Computed values

Formula & Symmetry & Case & Method & Result \\
\hline
VZnGa$_{2}$ & P4/mmm, No. 123 & (1 1 1) face & r²SCAN+rVV10 & surface energy σ 0.89 J/m^2 \\
Sc$_{4}$Ti$_{3}$SnO$_{14}$ & R$\bar{3}$m, No. 166 & - & DFT-r2SCAN & bulk modulus 203 GPa \\